formula, symmetry, case, theory, remark, result
the reaction Hf(N(CH3)2)4* → Hf(N(CH3)2)3* + N(CH3)2* on Hf/N-terminated HfN(100), -, -, optB88-vdW//rev-vdW-DF2, the same calculation in rev-vdW-DF2 missed its lab check; the program warned about an electronic state, Ea from the adsorbed reactant 0.63 eV; energy of the activated complex relative to the reactant in the gas phase -2.85 eV
defect complex of N_O and H near the interface of amorphous HfO₂ on amorphous In₃GaZn₂O₈, -, "a-In₃GaZn₂O₈ side of interface 1, d = 6.4 Å", HSE, one site in one model; the passivant doesn't stay bonded at the defect, "total spin moment in charge state +4 2 μB; largest Hirshfeld atomic magnetic moment, on N, in charge state +4 1.07 μB"
splitting of IrH(CO)₂* into co-products IrH(CO)* and CO* on the (111) face of iridium, -, -, rev-vdW-DF2, this method missed its lab check, Ea from the adsorbed reactant 0.25 eV
"bare cubic TaN(100), distorted", -, "reaction HfI4 → HfI3* + I*, supercell area 1.54 nm², p_gas = 10 Pa", transition-state theory on r²SCAN+rVV10, this method missed its lab check on sticking probabilities; its electronic state is in doubt; the ideal slab's distortion is peculiar to this cell, "Arrhenius activation energy of the reaction from the adsorbed state at 250 °C 0.67 eV; log10 of the prefactor of the reaction from the adsorbed state in s⁻¹ at 250 °C 12.9; log k (base 10, k in s⁻¹) for the surface reaction from the adsorbed state at 250 °C 6.4"
"anion dissociation (POF₂⁻ → PF₂⁻ + O, gas phase)", -, -, ωB97M-V//ωB97X-D3(BJ), not checked against measurements, 0 K dissociation energy 7.64 eV
"coherent Nb/TiN(100) film-substrate system, with Nb strained to the bare substrate", -, -, rev-vdW-DF2, the same calculation in r2SCAN+rVV10 missed its lab check on wetting, "ΔEf (ML 1) per atom vs. unstrained bulk metal, negative for wetting 0.69 eV; formation energy per atom of monolayer 2 relative to the unstrained bulk metal 0.18 eV; formation energy per atom of monolayer 3 relative to the unstrained bulk metal 0.22 eV; change in surface energy on adding the first monolayer, relative to the bulk metal 1.25 J/m²"
amorphous InGaZnO4, -, O vacancy holding one H (charge 0; with one electron trapped on metals), r²SCAN, not checked against measurements; a learned potential made the glass; such forms are almost never the stable ones; most sites may ionize in a larger cell; some sites aren't minima in HSE06; some sites ionize in HSE06, "SD of the complete ESR hyperfine pattern from In, Ga and H (16-site average) 394.7 mT; standard deviation σ of the entire electron paramagnetic resonance spectrum due to indium, gallium and hydrogen hyperfine splittings, smallest of 16 sites 36.0 mT; SD of the complete ESR hyperfine pattern from In, Ga and H (maximum of 16 sites) 789.6 mT; 1σ scatter over 16 sites in the square root of the second central moment of the full ESR spectrum from In, Ga and H hyperfine splittings 258.3 mT"
the reaction SiHCl2* → SiCl2* + H* on Si/Ti-terminated Ti5Si3(0001), -, -, harmonic transition-state theory on RPBE//rev-vdW-DF2, the program warned about an electronic state, decadic logarithm of the forward rate coefficient in s⁻¹ at 200 °C 9.0; decadic logarithm of the forward rate coefficient in s⁻¹ at 300 °C 9.7; decadic logarithm of the forward rate coefficient in s⁻¹ at 400 °C 10.2
Zr(NMe2)4 adsorbed on bare β-Ga2O3(010), -, "coverage 0.73 per nm², intact", r²SCAN+rVV10, "partly dissociated, with a bond stretched by over 18%; the surface is metastable, as it has a lower form; a bond of the surface opens", minimum Zr-O distance between adsorbate Zr and surface O 2.06 angstrom; minimum N-Ga distance between adsorbate N and surface Ga 1.94 angstrom; largest change in d(Zr–N) from the free to the adsorbed molecule 0.505 angstrom; largest change in d(C–N) from the free to the adsorbed molecule 0.045 angstrom; largest change in d(C–H) from the free to the adsorbed molecule -0.010 angstrom
a-Al₂O₃ (7.2 OH/nm²), -, "In atom (bonded to 3 Cl, and to 3 O of the surface) of intact adsorbed InCl3, coverage 0.90 × 10¹⁴ cm⁻²", HSE06 ΔSCF on r²SCAN+rVV10 geometries, "its lab check passed, but had no case like this; one small patch, and a learned potential made the glass; the surface is metastable, as it has a lower form; its calibration, in a metal, may not carry over; a bond of the surface opens", In 3d5/2 core-electron binding energy (CEBE) from the adsorbate-free substrate's vacuum level on a scale anchored to one measured line 450.50 eV
an N vacancy near the interface of Al2O3 on Al0.25Ga0.75N(0001), -, "4.0 Å into the Al0.25Ga0.75N from interface 1, the Ga face, (0001), of Al0.25Ga0.75N against Al2O3, at a site bonded to 2 Al + 2 Ga", HISS, one site in one model; the same calculation in HSE06 missed its lab check, U_eff (q = +2) 0.01 eV; U_eff (q = +1) 2.81 eV; U_eff (q = 0) 0.26 eV
α-cristobalite SiO2(101) with 4.9 single silanols per nm², -, "reaction O-H* + AlMe3 → O-AlMe2* + CH4 (first ligand exchange), 1.63 nm² cell", r²SCAN+rVV10, not checked against measurements, "adsorption energy prior to reaction, negative for binding -1.11 eV; reaction energy from separated reactants to separated products -2.47 eV; energy change from the separated reactants to the separated products, at the energetically preferred site found -2.74 eV; reaction energy from separated reactants to adsorbed products, before desorption -2.63 eV; energy required to desorb the gaseous product 0.16 eV"
gas-phase dissociative ionization e⁻ + YMeCl2 → YCl2 + CH3⁺ + 2 e⁻, -, -, B2GP-PLYP-D3(BJ)//ωB97X-D3(BJ), not checked against measurements, thermodynamic energy threshold E_thr at 0 K 12.55 eV
thermal ALD cycle TaCl₅ → purge → Al(CH₃)₂Cl → purge → H₂ → purge for Al₃Ta on the Al-terminated (110) surface of Al₃Ta, -, "doses: 10 Pa for 2 s then 100 Pa for 10 s then 100 Pa for 10 s, with 5 s purges", a mean-field microkinetic model on rev-vdW-DF2 (worse than guessing on published processes), "this model missed its lab check; saturation is unsure, as dense layers rebuild the surface; no growth of Al3Ta, with solid TaC favoured; that may be false, as this functional puts deposition too far uphill; not yet steady", net Al GPC at 100 °C -0.027 atoms/nm²; net Ta GPC at 100 °C 0.011 atoms/nm²; net Al GPC at 200 °C 0.00 atoms/nm²; net Ta GPC at 200 °C 0.00 atoms/nm²
amorphous In-Ga-Zn oxide (In:Ga:Zn = 5:1:3), -, "O atom (neighbours Ga at 1.86 Å (which has 4 O), Zn at 1.93 Å (4 O), In at 2.03 Å (6 O); 3.53 Å from the defect) at interstitial H (charge -1; as H on metal; nearest metals Zn at 1.7 Å, Ga at 1.7 Å, Zn at 2.8 Å, Zn at 2.9 Å and Ga at 3.1 Å)", r²SCAN ΔSCF, "not checked against measurements; a learned potential made the glass; usually not the lowest form at this charge; includes a lasting rearrangement of the glass; without the cell's charged background, about 0.2 eV higher per unit of positive charge", O 1s binding energy relative to the average for oxygen in the defect-free film -0.64 eV
bimolecular gas-phase exchange TiF₄ + SiCl₄ → TiClF₃ + SiCl₃F, -, -, PW6B95-D3(BJ)//ωB97X-D3(BJ), not checked against measurements, "Δ‡H at 298 K (singlet PES, referenced to separated reactants) 72.3 kJ mol⁻¹"
diamond cubic Si, -, "V_Si-Fᵢ complex, lowest formation energy configuration for each q", HSE, -, "ΔEf (q = 0) at a hydrostatic volume change ΔV/V0 = -1.5% -59 meV; ΔEf (q = 0) at a hydrostatic volume change ΔV/V0 = +1.5% 38 meV; ΔEf at -2% biaxial strain in the (001) plane, lowest-energy defect orientation, q = 0 -417 meV; ΔEf at +2% biaxial strain in the (001) plane, lowest-energy defect orientation, q = 0 -91 meV; formation energy at -1% strain under [110] uniaxial stress relative to the unstrained crystal, charge state 0, energetically most favourable orientation -199 meV; formation energy at +1% strain under [110] uniaxial stress relative to the unstrained crystal, charge state 0, energetically most favourable orientation -40 meV"
beta-Si3N4, P63/m, "C on Si's site, neutral, averaged over directions", PBEsol (partly with r²SCAN force constants) + T-matrix and Boltzmann transport, the same calculation in r2SCAN missed its lab check; this method makes the pure crystal's conductivity far too high, κL at room temperature with 1 × 10¹⁷ defects/cm³ 163 W/m·K; phonon thermal conductivity at room temperature and a defect density of 1 × 10¹⁸ cm⁻³ 162 W/m·K; lattice thermal conductivity at room temperature for a defect concentration of 1 × 10¹⁹ cm⁻³ 157 W/m·K; lattice heat conductivity for 1 × 10²⁰ defects per cubic centimetre at room temperature 127 W/m·K; phonon thermal conductivity at room temperature and a defect density of 1 × 10²¹ cm⁻³ 65.1 W/m·K
an isolated pair of neutral Ba and Ir atoms, -, "lowest electronic state found, head-on collision, by centre-of-mass energy", scalar-relativistic PBE0, not checked against measurements, apsis of the collision at 300 eV 1.020 angstrom; apsis of the collision at 1000 eV 0.770 angstrom; apsis of the collision at 3000 eV 0.568 angstrom
SiMe4 adsorbed on a free monolayer of MoS2, -, "coverage 0.72 per nm², intact", RPBE-D3//r²SCAN+rVV10, not checked against measurements, "E_slab+ads − E_slab − E_ads,free -0.42 eV"
near-interface oxygen vacancy in a-SiO₂/a-InGaZnO₄, -, "1.3 Å from interface 1 in a-InGaZnO₄, coordinated by 1 Ga and 2 In", HSE, one site in one model; one charge is only metastable; the glass itself may hold the carrier; not converged with the cell's size; a lower structure may be missing; this method missed its lab check; includes rebonding, ΔQ between the relaxed geometries of charge states +2 and 0 25.7 amu^½ Å
(01-12) face of α-AlF₃ after addition of one AlF₃ formula unit, -, "reaction AlCl* + F* + SiCl4(g) → AlCl2* + SiFCl3(g) at the added Al atom (originally bonded to 5 F), 1.92 nm² slab cell", r²SCAN+rVV10, not checked against measurements; a state may be metastable, reaction energy of the ligand's uptake -0.08 eV
dissociative attachment process e + CF₃CF=CHF → F⁻ + CF₃CFCH in the gas phase, -, "parent molecule: (Z)-1,2,3,3,3-pentafluoropropene", CCSD(T)//ωB97X-D3(BJ), not checked against measurements, thermodynamic energy threshold E_thr at 0 K 1.85 eV
HfZrO4, P-1, "Ga on Hf's site, an ordered alloy", r²SCAN, -, gallium Bader net charge at a total defect charge of -1 2.01 e